formula & symmetry & method & formation enthalpy [eV per atom] \\
\hline
Ca$_6$Sn$_2$O$_7$F$_2$ & P$\bar{3}$, #147 & r2SCAN & -2.81 \\
ZrTi$_2$Ni$_3$As & Pmm2, #25 & r2SCAN & -0.61 \\
Ni3Ga2Sb4 & P21/m & r2SCAN+rVV10 & -0.23 \\
C$_{21}$N & P$\bar{1}$, #2 & r2SCAN & 0.04 \\
InAlTe3 & Cc & r2SCAN & -0.51 \\
Cu2Sb-type manganese aluminum germanide & P4/nmm, #129 & PBEsol & -0.20 \\
CoPd4Ga3 & Pbam & r2SCAN & -0.48 \\
BaU$_2$O$_6$ & P4/mmm, #123 & r2SCAN+U & -3.52 \\